Computed values

We ran rev-vdW-DF2 on the reaction Ni(CH2CHCH2)Cp(g) + 13 AlH(CH3)2(g) → NiAl3(s) + Al(CH2CHCH2)(CH3)2(g) + AlCp(g) + 8 Al(CH3)3(g) + 13/2 H2(g) (remark: this method missed its lab check, putting depositions too far uphill) and found that its ΔE_elec of reaction is -7.35 eV, its reaction free energy at 200 °C with each gas at 1 bar is -7.26 eV, its reaction free energy at 300 °C with each gas at 1 bar is -7.30 eV and its reaction free energy at 400 °C with each gas at 1 bar is -7.34 eV.
When the reaction Cu(acac)2(g) + 2/3 CH3CH(CH3)OH(g) → Cu(s) + 2 CH3C(CH3)O(g) + 2 CH2CO(g) + C2H2(g) + 2/3 H2O(g) (acac: acetylacetonate) is calculated with rev-vdW-DF2 (remark: this method missed its lab check, putting depositions too far uphill), the ΔE_elec of reaction is 4.68 eV, the reaction free energy at 200 °C with each gas at 1 bar is 0.94 eV, the reaction free energy at 300 °C with each gas at 1 bar is 0.25 eV and the reaction free energy at 400 °C with each gas at 1 bar is -0.43 eV.